Ga2AlInO6 [R3, #146], neutral H in an interstitial position, relative to the pure elements, supercell of 40 atoms / TPSS (remark: doubtful: it includes the strain energy of another functional's geometry) / defect formation energy: 2.4 eV
8H-zinc sulphide, neutral missing Zn atom (site 2 of 4), supercell size: 48 atoms, chemical potential limit: S-rich / PET-OMat-S (machine-learned potential) / defect formation energy: 2.1 eV
hcp copper, (0001)-oriented surface, 6.2 Å slab / PBE+D3 (remark: doubtful) / electronic density of states near the Fermi level (within about 0.2 eV): 0.290 states/eV per atom
α-V2O5 [Pmmn], (010) surface, 17.5 Å film / r2SCAN / surface formation energy: 0.8 J m-2
FeSi-type AuBe, substitutional In on the Au site, 1 out of 16 / PBE / electronic density of states near the Fermi level (within about 0.4 eV): 0.151 states/eV per atom
KSnP [P63mc] / PBE0 / computed widest DOS gap near the Fermi level E_F: 2.143 eV / computed occupied-unoccupied gap: 2.143 eV
C11b niobium disilicide, (001)-oriented surface, 4.1 Å slab / PW91 / surface formation energy: 1.8 J m-2
SrMg2 [P6_3/mmc, #194], neutral missing Sr atom, supercell size: 36 atoms, chemical potential limit: Mg-rich / AM05 (remark: doubtful: it includes the strain energy of another functional's geometry) / defect formation energy: 1.3 eV
hexagonal WO3 [P6/mmm], (11-20) surface, 12.3 Å film / PBEsol / CBM depth below vacuum: 6.4 eV [experiment: WO3 (P21/c): electron affinity 6.4 eV]
PdNiGeSi [Pmn21] / PBEsol / unit-cell parameter a: 3.344 Å / unit-cell edge length b: 5.610 Å / unit-cell edge length c: 5.925 Å / ρ_calc: 7.943 g/cm3 / mean nearest-neighbor separation: 2.378 Å / mean bond length at the Pd site for 9-fold coordination: 2.572 Å
TaMo2SbN2 [P4mm, #99] / PBEsol / electronic density of states near the Fermi level (within about 0.2 eV): 0.445 states/eV per atom
Na2Au2PbGe [Cm, #8] / PET-OMat-S (machine-learned potential) (remark: without LO-TO splitting) / top zone-centre optical mode: 180 cm^-1
W4S7Te [Cm, #8] / PET-MAD-S 1.6+D3(BJ) (machine-learned potential) (remark: without LO-TO splitting) / top zone-centre optical mode: 411 cm^-1
SnGe3Si2N8 [Pm], Ga substituting for Ge (site 2 of 3), 1 in 6 / HSE06 / computed widest DOS gap near the Fermi level E_F: 2.679 eV / computed occupied-unoccupied gap: 0.000 eV / net spin magnetic moment per cell: 1 Bohr magnetons / maximum atom-resolved spin moment: 0.226 Bohr magnetons
WMo2 [I4/mmm, #139], (110)-oriented surface, 8.9 Å slab / optB88-vdW (remark: doubtful: it includes the strain energy of another functional's geometry) / surface formation energy: 3.2 J m-2
In2AlP2Sb [I4mm, #107], (100)-oriented surface, 5.6 Å slab / PBE / mean nearest-neighbor separation: 2.554 Å / extent of the slab's atomic coordinates along the surface normal: 5.288 Å / separation of the closest pair of atoms: 2.241 Å